CaV₂O₆ (space group No. 12), ε_biax = +1.2% in the (001) plane / vdW-DF2 / calculated band gap 2.7 eV
BaCaBiBr (space group No. 166), under uniaxial strain of -4.5% in the [11̄00] direction / TASK / calculated band gap 2.9 eV
Mn₃FePd₄ (space group No. 10), ε_biax = +1% in the (001) plane, all other strains zero / GGA-PBEsol / calculated band gap 0.0 eV
Dy₄SnSiS₂ (space group No. 119) / GGA-PBEsol / calculated band gap 0.0 eV
ZrCr₂MnO₈ (space group No. 8), at the lattice parameters of TiCr₂MnO₈ / HSE / calculated band gap 1.6 eV
Cd₇MgSeTe₇ (space group No. 160) / GGA-PBEsol / calculated band gap 0.5 eV
Fe3Au5CoNi (space group Pm), on the lattice of Fe3Pt5CoNi / TM / calculated band gap 0.0 eV
Lu₂Si₂S₇ (space group No. 12) / HSE / calculated band gap 2.6 eV
Na2Sc2As2O (space group I4/mmm), +2.4% uniaxial strain along [001] / optB88-vdW / calculated band gap 0.0 eV
MoCoPt₂ (space group No. 25), up-up-down-down magnetic structure / GGA-PBEsol / calculated band gap 0.0 eV
TiAl3-type VPt₃, AFM stacking of FM (101) layers / GGA-PBEsol / calculated band gap 0.0 eV
YBiO₂Se (space group No. 63), ε_biax = +1.2% in the (100) plane / TASK / calculated band gap 2.5 eV
AgSbS₁₆F₆ (space group No. 15), P = 1 GPa / DD-r2SCANH / calculated band gap 4.3 eV
CS₂ (space group No. 64), P = 3 GPa / HSE06+D3(BJ) / calculated band gap 3.1 eV
Fe₂BiO (space group No. 141) / SOGGA11 / calculated band gap 0.0 eV
CePtSi (space group No. 194) / HSE / calculated band gap 0.2 eV [observed: CePtSi (I41md): band gap 0 eV (a metal, no gap)]
Sb₂Se₂Te (space group No. 166) / r2SCAN+D3(BJ) / calculated band gap 0.5 eV
VNiGe (space group P-6m2), +3% shear strain between [0001] and [1-100] / MS1 / calculated band gap 0.0 eV
C14H12N2O4 (space group P-1) / SCAN0 / calculated band gap 4.8 eV
Rb₅AuO₂Se (space group No. 123) / GGA-PBEsol / calculated band gap 1.3 eV
Ba₂CaF₆ (space group No. 139) / HSE / calculated band gap 8.3 eV
Ge₃Si₄C₃ (space group No. 8), ε_biax = +1.5% in the (100) plane / LAK / calculated band gap 0.0 eV
FeRh₂Al₃ (space group No. 123) / vdW-DF-cx / calculated band gap 0.0 eV
HfVSb (space group I4/mmm), +1% biaxial strain in the (110) plane, other dimensions held / HSE / calculated band gap 0.0 eV
Cu2SiSe3 (space group Cc), -2.4% biaxial strain in the (010) plane / r2SCAN-L / calculated band gap 0.7 eV
W₃MoSe₂Te₆ (space group No. 156) / DFT-LDA / calculated band gap 0.4 eV
InAlSb₂ (space group No. 186) / rev-vdW-DF2 / calculated band gap 0.0 eV
Pt₃AuPd₂Cu₆ (space group No. 107), ε_biax = -1.5% in the (100) plane / SG4 / calculated band gap 0.0 eV
SrBi₂O₄ (space group No. 166) / M08-HX / calculated band gap 5.2 eV
Au₁₂Zn₃Sn (space group No. 123) / r²SCAN / calculated band gap 0.0 eV
Hf₂PtGe (space group No. 11), ε_biax = +1.5% in the (001) plane / r2SCAN-L / calculated band gap 0.0 eV
Hf₂TaSe₄Te₂ (space group No. 12) / HSE06+D3(BJ) / calculated band gap 0.0 eV